r2SCAN + Boltzmann transport with a constant mean free path predicts that LiCaSn in P-6m2 (r2SCAN structure) (remark: not checked against measurements) has a transverse orbital magnetoresistance Δρ/ρ (averaged over three axes, with field times mean free path at 100 T nm) of 1.2 %, a transverse orbital magnetoresistance Δρ/ρ (averaged over three axes, with field times mean free path at 1000 T nm) of 32 %, a longitudinal orbital magnetoresistance Δρ/ρ (averaged over three axes, with field times mean free path at 100 T nm) of 0.17 % and a longitudinal orbital magnetoresistance Δρ/ρ (averaged over three axes, with field times mean free path at 1000 T nm) of 1.7 %.
PBEsol + Boltzmann transport with a constant mean free path predicts that IrBi2 in P2_1/c (r2SCAN structure, axes b < a < c) (remark: not checked against measurements; without dispersion, so weakly bound layers or chains may lie too far apart) has a transverse orbital magnetoresistance Δρ/ρ (averaged over three axes, with field times mean free path at 100 T nm) of 3.6 %, a transverse orbital magnetoresistance Δρ/ρ (averaged over three axes, with field times mean free path at 1000 T nm) of 140 %, a longitudinal orbital magnetoresistance Δρ/ρ (averaged over three axes, with field times mean free path at 100 T nm) of 1.6 % and a longitudinal orbital magnetoresistance Δρ/ρ (averaged over three axes, with field times mean free path at 1000 T nm) of 25 %.